Simulation summary

Cl1 S1 V1 [I$\bar{4}$m2] / DFT-r2SCAN / crystal density 3.24 g/cm³ / decomposition energy (negative if stable) 17 meV/atom / E$_{coh}$ 4.38 eV atom⁻¹
In1 Sb4 Te7 [P$\bar{3}$m1] / r2SCAN+rVV10 / crystal density 6.43 g/cm³ / decomposition energy (negative if stable) 19 meV/atom / E$_{coh}$ 2.78 eV atom⁻¹ / N(E$_F$) 0.26 per eV per atom
Bi5 Ir2 O12 [C2/m] / r2SCAN+rVV10 / crystal density 9.89 g/cm³ / decomposition energy (negative if stable) 52 meV/atom / E$_{coh}$ 4.41 eV atom⁻¹ / N(E$_F$) 0.23 per eV per atom
Ga1 S1 [R3m] / DFT-r2SCAN / crystal density 3.75 g/cm³ / decomposition energy (negative if stable) -94 meV/atom / E$_{coh}$ 3.67 eV atom⁻¹; vs expt.: Ga1 S1 (hexagonal, P63/mmc): density 3.75 g/cm³
V3MoO6 [R3] / r2SCAN+rVV10 / crystal density 5.62 g/cm³ / decomposition energy (negative if stable) 37 meV/atom / E$_{coh}$ 6.27 eV atom⁻¹
Ho5SiS5 [C2/m] / DFT-r2SCAN / crystal density 6.56 g/cm³ / decomposition energy (negative if stable) -5 meV/atom / N(E$_F$) 0.18 per eV per atom
Ag1 B1 O4 Zn2 [P2$_1$/c] / DFT-r2SCAN / crystal density 4.72 g/cm³ / decomposition energy (negative if stable) 78 meV/atom / E$_{coh}$ 4.52 eV atom⁻¹
In2 Ni3 S2 [R$\bar{3}$m] / r2SCAN+rVV10 / crystal density 7.04 g/cm³ / decomposition energy (negative if stable) -73 meV/atom / E$_{coh}$ 4.22 eV atom⁻¹ / N(E$_F$) 0.42 per eV per atom